Computed values

Task: estimate the DD-PBE0 on HSE06 geometries result for a complex of a Mg dopant on a B site and a Mg dopant on a B site in c-BN (charge 0, spin 1, about C2v symmetry, nucleus: B with 4 N at 1.47 to 1.59 Å, 1.47 Å from the atom with the most spin, mean of 2 alike) (remark: probably depends on the cell's size).
Answer: isotropic component of the boron-11 hyperfine interaction -9.77 MHz, ¹¹B anisotropic hyperfine constant b (A∥ = a + 2b) 1.17 MHz and spin-up minus spin-down electron count in the atom's Voronoi cell -0.006 electrons